Calculated properties

optB86b-vdW gives Pd6FeMn in P4/mmm, tetragonal (on the lattice of MnFeNi6) a density of states within about 0.2 eV of the Fermi energy of 0.777 states/eV per atom, a spin polarisation of the electronic states near the Fermi level of -7.71 % and a maximum local spin moment of 3.236 Bohr magnetons.